cubic LiLuRh2 (Fm-3m)
functional: PBEsol
volume: 15.2 A^3/atom

α-BiBr (C2/m)
functional: r2SCAN+rVV10
ρ_calc: 6.92 g/cm3
energy relative to competing phases: 13 meV/atom
cohesion energy: 2.54 eV atom⁻¹